First-principles data

Compound & Space group & Theory & Distance to the next valence band [eV] \\
\hline
cubic LaAlO3 & Pm-3m & DFT-r2SCAN & 0.00 \\
ordered K0.5Li0.5YO2 & Cmcm & DFT-r2SCAN & 0.00 \\
Cs4Pr3DyS8 & R-3m & r2SCAN+rVV10 & 0.00 \\
Pb2CdTeO6 & C2/c & DFT-r2SCAN & 0.00 \\
NaZnZr2F11 & C2/m & DFT-r2SCAN & 0.13 \\
HgCd4Cl8 (mercury cadmium chloride) & C2/m & r2SCAN+rVV10 & 2.27 \\
Ba4P2O & I4mm & r2SCAN+rVV10 & 0.00 \\
Sr2ZnBiAs (strontium zinc bismuth arsenide) & P21/m & r2SCAN+rVV10 & 0.54 \\
C11H11NO2 & P21 & r2SCAN+rVV10 & 0.08 \\
K3Hg2Cl2F5 & I4/mmm & DFT-r2SCAN & 0.22 \\
ordered LiGa0.5Al0.5S2 & I-4 & DFT-r2SCAN & 0.11 \\
K2MgBe2Se4 (potassium magnesium beryllium selenide) & C2/m & DFT-r2SCAN & 0.07 \\
ordered Hf0.5Ti0.5IrSb & Pm & DFT-r2SCAN & 0.00 \\
KCdPO4 & Cmcm & DFT-r2SCAN & 0.00 \\
RbK3ZnSb2 (rubidium potassium zinc antimonide) & P63/mmc & r2SCAN+rVV10 & 0.00 \\
TlHgZrF7 (thallium mercury zirconium fluoride) & Cmcm & DFT-r2SCAN & 0.00 \\
ZnBeS2 (zinc beryllium sulfide) & I-42d & DFT-r2SCAN & 0.00 \\
KAg2BiCl6 (potassium silver bismuth chloride) & R3 & r2SCAN+rVV10 & 0.00 \\
Rb5Nb2S4Cl9 & Immm & r2SCAN+rVV10 & 1.03 \\
AcMgON & Pca21 & DFT-r2SCAN & 0.08 \\
SrSe2 (strontium selenide) & I4/mcm & r2SCAN+rVV10 & 1.19 \\
Sr7CaTi8O24 & Pm-3m & DFT-r2SCAN & 0.00 \\
CsThBS4 & P21/m & r2SCAN+rVV10 & 0.03 \\
RbSrMgBr5 (rubidium strontium magnesium bromide) & C2/c & r2SCAN+rVV10 & 0.00 \\